MnFe2Al3 (P4/mmm, tetragonal), (101) surface plane, 5.4-Å-thick slab by DFT (PBEsol) → net spin moment 0.8 Bohr magnetons per atom
Mn2Fe2Co3 (Imm2, orthorhombic), (100) surface plane, 3.6-Å-thick slab by DFT (r2SCAN) → net spin moment 2.6 Bohr magnetons per atom